First-principles data

We ran r2SCAN meta-GGA on a B dopant on a N site (B_N) in Hf3Zr3C4N2 (space group P-3m1) (on 1 of 6 sublattice sites) and found that its lattice parameter along the a axis is 3.292 Å, its length of lattice vector c is 16.12 Å, its average distance from the dopant site to its 6 nearest neighbors is 2.359 Å and its relative change in volume per atom is 0.963 %.
When CdAt2 (space group R-3m) is calculated with r²SCAN+D3(BJ), the lattice parameter along the a axis is 4.362 Å and the length of lattice vector c is 42.57 Å.
We ran HSE03 on Ag3PSe4 (space group Pmn2_1) and found that its calculated Eg is 1.25 eV.
We ran r2SCAN meta-GGA on a neutral Al interstitial in InAl3N4 (space group Amm2) (32-atom cell) and found that its largest displacement of a host atom is 1.065 Å.
We ran r2SCAN meta-GGA on a neutral Rh-on-Co antisite (Rh_Co) (next to 6 Co, 4 Pt and 2 Rh) in RhCo5Pt2 (space group I4/mmm) (32-atom simulation cell) and found that its N(E) within ~0.4 eV of EF is 0.876 states/eV per atom, its spin polarization near EF is -64.04 %, its net spin magnetic moment per cell is 46.9 μ_B and its maximum local spin moment is 2.184 μ_B.
When the (001) face of SrMg4Ag2 (space group P4_2/mnm) (6.8 Å thin film) is calculated with HSE06 hybrid DFT (remark: doubtful: it includes the strain energy of another functional's geometry), the surface energy per unit area is 0.78 J/m^2.
When a Se dopant on a C site (Se_C) (site 5 of 5) in SiC (silicon carbide) (space group P3m1) (on 1 of 20 sublattice sites) is calculated with GFN1-xTB (tight binding), the calculated largest eigenvalue gap in the neighborhood of the Fermi level is 0.824 eV and the calculated energy gap between occupied and unoccupied states is 0.824 eV. As measured, undoped SiC (α (hexagonal), P63mc) has a band gap of 3.0 eV.
We ran HSE06 hybrid DFT on a neutral interstitial H atom (H_i) in In2Ga4P3As3 (space group P-4m2) (24-atom simulation cell) (remark: doubtful) and found that its calculated largest eigenvalue gap in the neighborhood of the Fermi level is 0.499 eV.
We ran r²SCAN+SOC on a Ge dopant on a Si site (Ge_Si) in Ta2RuSi2 (space group C2/m) (on 1 of 12 sublattice sites) (remark: doubtful: it includes the strain energy of another functional's geometry) and found that its substitutional energy is 0.92 eV.
When half-Heusler MnPtSn (space group F-43m) is calculated with DFT (PBEsol), the K0 is 120 GPa.
When a neutral Zn-on-Ti antisite (Zn_Ti) (site 2 of 5) in Ti12ZnGa3 (space group P4/mmm) (32-atom simulation cell) is calculated with HSE06 hybrid DFT, the N(E) within ~0.4 eV of EF is 0.706 states/eV per atom.
We ran r²SCAN+rVV10+SOC on a Tl dopant on an In site (Tl_In) in LaInPo2 (space group Amm2) (on 1 of 6 sublattice sites) (remark: doubtful: it includes the strain energy of another functional's geometry) and found that its substitutional energy is 0.09 eV.
We ran r²SCAN+SOC on the (100) face of SrRuP (space group P4/nmm) (6.0 Å thin film) and found that its work function φ is 3.30 eV.
We ran r2SCAN meta-GGA on a Ti dopant on an Al site (Ti_Al) (site 1 of 2) in In4Al2P5As (space group Pmm2) (on 1 of 4 sublattice sites) and found that its lattice parameter along the a axis is 4.128 Å, its unit-cell edge length b is 4.123 Å, its length of lattice vector c is 17.27 Å, its average distance from the dopant site to its 4 nearest neighbors is 2.472 Å and its relative change in volume per atom is 0.972 %.
When a neutral Zr vacancy in ZrCrB (space group P4/nmm) (24-atom cell) is calculated with HSE06 hybrid DFT (remark: doubtful), the net spin magnetic moment per cell is 1.832 μ_B.
When a Sb dopant on a Se site (Sb_Se) (site 4 of 8) in WTiMo2Se8 (space group Cm) (on 1 of 16 sublattice sites) is calculated with GFN1-xTB (tight binding) (remark: doubtful: the cell isn't fully relaxed), the N(E) within ~0.4 eV of EF is 0.670 states/eV per atom.
We ran BEEF-vdW on a neutral Pt vacancy in HfPtNiZn (space group F-43m) (32-atom cell) and found that its N(E) within ~0.4 eV of EF is 0.606 states/eV per atom.
When AuCuZn2 (space group Pmmn) is calculated with DFT (PBEsol), the calculated Eg is 0.00 eV.
We ran optB88-vdW on the (110) face of TaNb2Al9 (space group C2/m) (10.5 Å thin film) (remark: doubtful: it includes the strain energy of another functional's geometry) and found that its surface energy per unit area is 2.16 J/m^2.
We ran DFT (PBEsol) on the (101) face of Y5Sn3 (space group I4/mcm) (8.1 Å thin film) and found that its surface energy per unit area is 1.07 J/m^2.
When CsKO8Br2 (space group R-3m) is calculated with r2SCAN meta-GGA, the conduction-band effective mass is 0.81 m_e.
When the (0001) surface of Y2Pt6P (space group R-3m) (11.3 Å film) is calculated with r2SCAN meta-GGA, the surface energy per unit area is 1.05 J/m^2.
When a neutral H interstitial in In2Ga2P3As (space group R3m) (48-atom cell, from the pure elements) is calculated with r2SCAN meta-GGA, the E_f is 1.48 eV.
We ran revTPSS on a W dopant on a Ta site (W_Ta) in TaNbCo3Cu (space group R3m) (on 1 of 4 sublattice sites) and found that its N(E) within ~0.4 eV of EF is 1.331 states/eV per atom.
When a neutral P vacancy (V_P) in BaPdP (space group P2_13) (24-atom simulation cell) is calculated with AM05, the N(E) within ~0.4 eV of EF is 0.456 states/eV per atom.
We ran N12 on a neutral Se-on-Al antisite (Se_Al) in InAlSe3 (space group Cmc2_1) (30-atom supercell, elemental reference states) (remark: doubtful: it includes the strain energy of another functional's geometry) and found that its E_f is 3.06 eV.
When ZrTiNbN3 (space group C2/c) is calculated with r²SCAN+D3(BJ)+SOC, the calculated Eg is 0.00 eV.
When ScSi (scandium monosilicide) (space group Pnma) is calculated with DFT-LDA (remark: doubtful: it includes the strain energy of another functional's geometry), the enthalpy of formation is -0.90 eV per atom.
When a Mn dopant on a Cu site (Mn_Cu) in TiCu2 (space group Fd-3m) (on 1 of 16 sublattice sites) is calculated with r2SCAN meta-GGA, the lattice parameter along the a axis is 6.889 Å, the average distance from the dopant site to its 6 nearest neighbors is 2.439 Å and the relative change in volume per atom is 0.959 %.
We ran HSE06 hybrid DFT on the (11-20) face of NaGaSi (space group P6_3/mmc) (4.1 Å thin film) and found that its ionization potential (IP) is 3.53 eV.
When the (100) surface of SrRhCoAs2 (space group I-4m2) (3.9 Å film) is calculated with DFT (PBEsol), the surface energy per unit area is 1.13 J/m^2.
We ran r²SCAN+D4 on a neutral F vacancy (V_F) in LiBrF4 (space group I-4) (48-atom supercell, elemental reference states) and found that its E_f is 2.48 eV.